Computed values

* free-standing (111) slab of nonpolar orthorhombic (Pbcn) Hf0.5Zr0.5O2 with 5 cation layers, indices defined for lattice constants 4.9, 5.7, 5.2 Å, hafnium and zirconium occupying alternate planes, nothing adsorbed: one-shot HSE06 on r2SCAN+rVV10 orbitals and geometries (remark: not checked against measurements; it may have no barrier to the lower form; only metastable; the k-mesh can miss a band edge) ionization energy of the surface with the higher vacuum level 7.78 eV, ionisation energy I measured to the lower of the slab's two vacuum levels 7.63 eV, χ (face with higher E_vac) 2.33 eV, E_vac − E_CBM on the side where the vacuum level is lower 2.17 eV, computed band gap Eg (counting any surface states) 5.46 eV
* a free-standing (001) film of 6 cation layers cut from tetragonal (P42/nmc) ZrO2, indexed on a 3.6 × 3.6 × 5.2 Å cell, at -3% biaxial strain, bare: r2SCAN+rVV10 (remark: the same calculation in HSE06 missed its lab check; the k-mesh can miss a band edge) ionization energy from the bulk VBM averaged over both surfaces 8.12 eV
* free-standing HfO2 slab (parent phase: monoclinic P21/c, orientation: (111), cation layers: 5), O → 2 F substitution, 2 per 49 Å² on each side: one-shot HSE06 on r2SCAN+rVV10 orbitals and geometries (remark: this method missed its lab check; the k-mesh can miss a band edge) ionization energy from the bulk VBM averaged over both surfaces 9.28 eV